rubidium hexafluorosilicate (space group #71) by r2SCAN → calculated band gap 5.93 eV
Cr2InAs3 (space group P21212) by r2SCAN+rVV10 → formation energy -0.30 eV per atom